{"formula": "polar orthorhombic HfO2", "sg": "Pca2_1", "case": "vacancy-N pair (VO–NO), charge 0, spin 1/2, on the O site with 3 Hf at a mean 2.10 Å and the O site with 4 Hf at a mean 2.18 Å, about C1 symmetry, nucleus: Hf with 5 O at 2.08 to 2.19 Å and 1 N at 2.12 Å, 3.92 Å from the atom with the most spin", "xc": "HSE06", "remark": "hardly checked against measurements for such a metal; the electron may be partly the host's own; the orbital term is left out, and may be large; the isotropic part lacks core polarization", "Hf-177 isotropic HFCC [MHz]": 57.6, "¹⁷⁷Hf anisotropic hyperfine parameter b (A∥ = a + 2b) [MHz]": 6.87}